Computed values

When strontium iron zirconium oxide (SrFe2ZrO6) in P4/mmm, No. 123 is calculated with r2SCAN+rVV10, the magnetic moment is 0.7 μB/atom.
When Ba3ZrTi2O9 in Amm2 (-2% uniaxial strain along [100]) is calculated with PBE, the energy relative to the unstrained cell is 3.248 meV/atom and the uniaxial stress, positive in tension is -3.617 GPa.
When bismuth scandium gallium nitride (BiSc2GaN4) in C2/m, No. 12 is calculated with PBE (remark: doubtful: it includes the strain energy of another functional's geometry), the formation energy is -0.6 eV/atom.
We ran PET-OMat-S (machine-learned potential) on the Co-Ni-Al compound CoNi3Al4 in P4/mmm, No. 123 (+1.5% biaxial strain in the (001) plane) and found that its energy relative to the unstrained cell is 2.451 meV/atom and its mean in-plane stress, positive in tension is 2.244 GPa.